DD-r2SCAN + one-dimensional multiphonon theory with HSE06 coupling run on hexagonal gallium(III) nitride, Ag interstitial, spin state with total moment 1 μB for defect charge +2 and 0 μB for defect charge +1 (remark: such values missed their lab check badly, and real capture can be far faster) finished: direct multiphonon-emission cross section for valence-band hole capture at 300 K, q = +1 = 2e-17 cm²
r2SCAN + one-dimensional multiphonon theory with HSE06 coupling run on alpha-aluminium oxide, Se substituting for O, spin state with total moment 1 μB for defect charge +1 and 0 μB for defect charge 0 (remark: one charge is never the lowest (negative U); depends on where the coupling is taken; such values missed their lab check badly, and real capture can be far faster) finished: direct multiphonon-emission cross section for valence-band hole capture at 300 K, q = 0 = 2.7e-16 cm²
HISS + one-dimensional multiphonon theory with HSE06 coupling run on β-silicon nitride, Ge substituting for Si complexed with a N monovacancy, at the N site with 3 Si neighbors (average distance 1.73 Å), spin moment 0 μB in the +1 charge state and 1 μB in the 0 charge state, with the +1 charge state in a metastable structure (remark: from an extrapolated curve; other routes probably dominate; depends on where the coupling is taken; such values missed their lab check badly, and real capture can be far faster) finished: σn (direct multiphonon, 300 K, q = +1) = 4.7e-20 cm²
HSE06 + one-dimensional multiphonon theory run on 4H-silicon carbide, carbon divacancy, on a hexagonal C lattice site and a quasi-cubic C lattice site, respectively, total spin moment 1 μB in the +3 charge state and 0 μB in the +2 charge state (remark: the pair isn't bound at some charges; one vibration describes it poorly; the repulsion is overstated; such values missed their lab check badly, and real capture can be far faster) finished: direct multiphonon-emission cross section for valence-band hole capture at 300 K, q = +2 = 5.1e-21 cm², direct multiphonon-emission cross section for valence-band hole capture at 150 K, q = +2 = 1.6e-22 cm², direct multiphonon-emission cross section for valence-band hole capture at 450 K, q = +2 = 2.7e-20 cm², hole trapping coefficient at 300 K via direct multiphonon emission, trap charge state +2 prior to capture = 4.7e-14 cm³/s, Ea of the hole-capture cross-section σp(T) around 300 K (initial charge state q = +2) = 0.12 eV
HSE06 + one-dimensional multiphonon theory run on wurtzite zinc(II) oxide, oxygen divacancy, spin state with total moment 1 μB for defect charge +3 and 0 μB for defect charge +2 (remark: one charge is never the lowest (negative U); the pair isn't bound at some charges; the repulsion is overstated; depends on where the coupling is taken; such values missed their lab check badly, and real capture can be far faster) finished: direct multiphonon-emission cross section for valence-band hole capture at 300 K, q = +2 = 2.6e-23 cm², direct multiphonon-emission cross section for valence-band hole capture at 450 K, q = +2 = 3.5e-22 cm², hole trapping coefficient at 300 K via direct multiphonon emission, trap charge state +2 prior to capture = 2.3e-16 cm³/s, Ea of the hole-capture cross-section σp(T) around 300 K (initial charge state q = +2) = 0.19 eV
HSE06 + one-dimensional multiphonon theory run on monoclinic gallia, oxygen divacancy, first O site 3-coordinate by Ga, mean 1.91 Å, second O site 4-coordinate by Ga, mean 2.01 Å, spin-only moments 1 μB (charge +3) and 0 μB (charge +2), charge +2 in a higher-lying local minimum (remark: one charge is never the lowest (negative U); the pair isn't bound at some charges; other routes probably dominate; such values missed their lab check badly, and real capture can be far faster) finished: σn (direct multiphonon, 300 K, q = +3) = 2.1e-16 cm², σn (direct multiphonon, 150 K, q = +3) = 1.3e-16 cm², σn (direct multiphonon, 450 K, q = +3) = 4.7e-16 cm², nonradiative electron capture coefficient at 300 K, direct multiphonon emission, for a center initially in charge state +3 = 4.7e-09 cm³/s, thermal activation energy of σn near 300 K, electron capture at q = +3 = 0.04 eV
HISS + one-dimensional multiphonon theory with HSE06 coupling run on monoclinic hafnium dioxide (space group P21/c), Br substituting for O, O sublattice position coordinated by 3 Hf atoms, mean separation 2.08 Å, total spin magnetization 0 μB (charge state +3), 1 μB (charge state +2) (remark: it has rearranged away from the named sites; a lower electronic state was found; one charge is never the lowest (negative U); from an extrapolated curve; other routes probably dominate; such values missed their lab check badly, and real capture can be far faster) finished: σn (direct multiphonon, 300 K, q = +3) = 5.9e-16 cm²
HSE06 + one-dimensional multiphonon theory run on 2H-aluminum nitride, C interstitial, spin state with total moment 1 μB for defect charge +1 and 2 μB for defect charge 0 (remark: the spin is unsure; from an extrapolated curve; depends on where the coupling is taken; such values missed their lab check badly, and real capture can be far faster) finished: direct multiphonon-emission cross section for valence-band hole capture at 300 K, q = 0 = 1.8e-21 cm², direct multiphonon-emission cross section for valence-band hole capture at 150 K, q = 0 = 1.1e-21 cm², direct multiphonon-emission cross section for valence-band hole capture at 450 K, q = 0 = 5.1e-21 cm², hole trapping coefficient at 300 K via direct multiphonon emission, trap charge state 0 prior to capture = 1.7e-14 cm³/s, Ea of the hole-capture cross-section σp(T) around 300 K (initial charge state q = 0) = 0.05 eV
HSE06 + one-dimensional multiphonon theory run on α-quartz silicon dioxide, F substituting for O, spin state with total moment 0 μB for defect charge +1 and 1 μB for defect charge 0 (remark: one charge is never the lowest (negative U); one vibration describes it poorly; from an extrapolated curve; other routes probably dominate; near or past the s-wave limit, so it only shows fast capture; such values missed their lab check badly, and real capture can be far faster) finished: σn (direct multiphonon, 300 K, q = +1) = 5.3e-17 cm², σn (direct multiphonon, 150 K, q = +1) = 1.5e-19 cm², σn (direct multiphonon, 450 K, q = +1) = 8.8e-16 cm², nonradiative electron capture coefficient at 300 K, direct multiphonon emission, for a center initially in charge state +1 = 8.9e-10 cm³/s, thermal activation energy of σn near 300 K, electron capture at q = +1 = 0.20 eV
HISS + one-dimensional multiphonon theory with HSE06 coupling run on zincblende Si0.5Ge0.5 (space group F-43m), Mn interstitial, ordered alloy, total magnetic moment 4 μB for q = +1 and 3 μB for q = 0 (remark: the spin is unsure; one charge would lose its carrier to a band; the carrier changes its orbital on the way; from an extrapolated curve; near or past the s-wave limit, so it only shows fast capture; such values missed their lab check badly, and real capture can be far faster) finished: σn (direct multiphonon, 300 K, q = +1) = 1.3e-14 cm²
DD-r2SCAN + one-dimensional multiphonon theory with HSE06 coupling run on diamond-cubic germanium (space group Fd-3m), vacancy complexed with a F interstitial, spin state with total moment 1 μB for defect charge 0 and 2 μB for defect charge -1 (remark: the spin is unsure; from an extrapolated curve; other routes probably dominate; such values missed their lab check badly, and real capture can be far faster) finished: σn (direct multiphonon, 300 K, q = 0) = 1.9e-19 cm², direct multiphonon-emission cross section for valence-band hole capture at 300 K, q = -1 = 2.3e-16 cm²
HSE06 + one-dimensional multiphonon theory run on cubic indium sesquioxide, Ga substituting for In, In sublattice position coordinated by 6 O atoms, mean separation 2.18 Å, total spin magnetization 1 μB (charge state +1), 0 μB (charge state 0) (remark: other routes probably dominate; such values missed their lab check badly, and real capture can be far faster) finished: σn (direct multiphonon, 300 K, q = +1) = 5.1e-18 cm², σn (direct multiphonon, 150 K, q = +1) = 6.5e-19 cm², σn (direct multiphonon, 450 K, q = +1) = 1.9e-17 cm², nonradiative electron capture coefficient at 300 K, direct multiphonon emission, for a center initially in charge state +1 = 1.3e-10 cm³/s, thermal activation energy of σn near 300 K, electron capture at q = +1 = 0.09 eV
HISS + one-dimensional multiphonon theory with HSE06 coupling run on diamond cubic silicon (space group Fd-3m), substitutional Au impurity complexed with a F interstitial, spin state with total moment 1 μB for defect charge +1 and 2 μB for defect charge 0 (remark: it has rearranged away from the named sites; the spin is unsure; from an extrapolated curve; other routes probably dominate; such values missed their lab check badly, and real capture can be far faster) finished: direct multiphonon-emission cross section for valence-band hole capture at 300 K, q = 0 = 6.8e-18 cm²
HSE06 + one-dimensional multiphonon theory run on IGZO (space group P2/m), Al substituting for Zn complexed with an O monovacancy, cation-ordered model, O sublattice site surrounded by 2 Ga + 2 Zn at 2.03 Å on average, spin moment 1 μB at charge +2 and 0 μB at charge +1, higher-energy local minimum at charge +2 (remark: one charge is never the lowest (negative U); the pair isn't bound at some charges; from an extrapolated curve; near or past the s-wave limit, so it only shows fast capture; such values missed their lab check badly, and real capture can be far faster) finished: σn (direct multiphonon, 300 K, q = +2) = 3.5e-12 cm², σn (direct multiphonon, 150 K, q = +2) = 5.7e-12 cm², σn (direct multiphonon, 450 K, q = +2) = 2.6e-12 cm², nonradiative electron capture coefficient at 300 K, direct multiphonon emission, for a center initially in charge state +2 = 8.2e-05 cm³/s, thermal activation energy of σn near 300 K, electron capture at q = +2 = -0.02 eV
DD-r2SCAN + one-dimensional multiphonon theory with HSE06 coupling run on CuAu-I ordered InGaAs2 (space group P-4m2), Ir on Ga's site, net spin 1 μB at charge +1 and 2 μB at charge 0 (remark: the spin is unsure; from an extrapolated curve; such values missed their lab check badly, and real capture can be far faster) finished: direct multiphonon-emission cross section for valence-band hole capture at 300 K, q = 0 = 2.6e-16 cm²
r2SCAN + one-dimensional multiphonon theory with HSE06 coupling run on zinc-blende InP (space group F-43m), O on P's site, net spin 0 μB at charge +1 and 1 μB at charge 0 (remark: such values missed their lab check badly, and real capture can be far faster) finished: σn (direct multiphonon, 300 K, q = +1) = 2.3e-13 cm²